| crystal | symmetry | functional | result | lab value |
|---|---|---|---|---|
| Ni3In2Sn3 | R-3m, no. 166 | r2SCAN | density 8.310 g/cm³; mean distance from the Ni site to its 12 nearest neighbours 3.030 Å | - |
| PbV2O6 | Pmma, no. 51 | r2SCAN | density 6.295 g/cm³; mean distance to the nearest neighbour 1.910 Å; lattice constant a 9.914 Å; lattice constant b 3.653 Å; lattice constant c 5.900 Å; mean distance from the V site to its 6 nearest neighbours 1.865 Å | PbV2O6 (Pnma): density = 5.88 g/cm³ |
| Ti3VS3Se5 | P3m1, no. 156 | rev-vdW-DF2 | density 4.685 g/cm³; mean distance to the nearest neighbour 2.496 Å; lattice constant a 3.383 Å; lattice constant c 24.51 Å; mean distance from the Ti site to its 6 nearest neighbours 2.533 Å | - |
| Ag9Al5Si | R3, no. 146 | r2SCAN | density 7.053 g/cm³; mean distance to the nearest neighbour 2.617 Å; lattice constant a 7.577 Å; lattice constant c 16.11 Å; mean distance from the Si site to its 11 nearest neighbours 2.777 Å | - |